Simulation summary

With PET-OMat-S (machine-learned potential), we obtain for triclinic ordered Ba<sub>1.5</sub>Sr<sub>0.5</sub>N<sub>2</sub>Br [P1, #1] an incompressibility of 34 GPa.
With DFT (LDA), we obtain for Ga6P3SbAs2 [Cm] (remark: doubtful: the gap is so narrow that the bands may be inverted) an electron effective mass m* of 0.08 m_0.
Calculations on KYIn2I5Cl [P1] with BEEF-vdW yield an atomic volume of 47 A^3/atom.
With DFT-r2SCAN, we obtain for LiCdAs [P63mc] a ΔH<sub>f</sub> of -0.5 eV per atom.
Calculations on hexagonal NTi [P-6m2, #187] with DFT-r2SCAN yield a volumetric mass density of 5.257 g/cm³, a mean nearest-neighbor separation of 2.148 Å, an a-axis length of 2.886 Å, a c lattice constant of 2.709 Å and an average nearest-neighbor distance at the 6-coordinate Ti site of 2.148 Å. In the lab, NTi (Fm-3m) shows a density of 5.43 g/cm³ (theoretical density).
With r2SCAN+rVV10, we obtain for orthorhombic In<sub>5</sub>NP<sub>4</sub> [Imm2, #44] an atomic volume of 23 A^3/atom.
Calculations on trigonal Al<sub>3</sub>Ga<sub>5</sub>N<sub>7</sub>P [P3m1, #156] with DFT-HSE06 (remark: doubtful: it includes the strain energy of another functional's geometry) yield a ΔH<sub>f</sub> of -0.7 eV per atom.
With DFT-PBEsol, we obtain for Hf2GaC [R-3m] a mean ρ<sub>0</sub> × λ over crystal directions of 16.54 10⁻¹⁶ Ω m², a ρλ perpendicular to the c-axis of 12.78 10⁻¹⁶ Ω m², a bulk resistivity × MFP, c direction of 40.34 10⁻¹⁶ Ω m², a polycrystalline Poisson's ratio ν (Hill average) of 0.229, a longitudinal sound speed in the polycrystalline material of 4.909 km/s and a v<sub>t</sub> (polycrystal) of 2.910 km/s.
With DFT-PBEsol, we obtain for CsBe4P3 [P4/mmm] (at 8 GPa) a theoretical smallest valence-to-conduction band gap at the same k-point of 0.510 eV.
With DFT-r2SCAN, we obtain for rhombohedral Mo<sub>3</sub>Ta<sub>4</sub> [R-3m, #166] (at the lattice parameters of V<sub>4</sub>Mo<sub>3</sub>) a ρ(300 K) of 4 μΩ·cm.
With DFT-PBEsol, we obtain for rhombohedral AuBiS<sub>2</sub> [R-3m, #166] a theoretical smallest valence-to-conduction band gap at the same k-point of 1.408 eV.
With DFT-r2SCAN, we obtain for orthorhombic I<sub>4</sub>Li<sub>2</sub>Mg [Cmmm, #65] (at the lattice parameters of Li<sub>2</sub>CdI<sub>4</sub>) (remark: without LO-TO splitting) a maximum zone-center phonon frequency (no LO-TO splitting) of 283 cm^-1.
With PET-MAD-S 1.6 (machine-learned potential), we obtain for orthorhombic CSiW<sub>2</sub> [Imm2, #44] an atomic volume of 13 A^3/atom.
With DFT-HSE06, we obtain for HfV2C2 [Immm] (remark: without LO-TO splitting) a maximum zone-center phonon frequency (no LO-TO splitting) of 710 cm^-1.
Calculations on rhombohedral As<sub>2</sub>Ga<sub>5</sub>N<sub>3</sub> [R3m, #160] with DFT-r2SCAN (remark: without LO-TO splitting) yield a maximum zone-center phonon frequency (no LO-TO splitting) of 645 cm^-1.
Calculations on trigonal C<sub>5</sub>Nb<sub>2</sub>VW<sub>2</sub> [P3m1, #156] with PET-OMat-S (machine-learned potential) yield a modulus of rigidity (Hill average) of 159.7 GPa, a Young's modulus E in the Hill approximation of 409.4 GPa, a second-order elastic constant C<sub>11</sub> of 538.9 GPa, a second-order elastic constant C<sub>12</sub> of 187.3 GPa, a second-order elastic constant C<sub>13</sub> of 163.5 GPa and a second-order elastic constant C<sub>33</sub> of 722.2 GPa.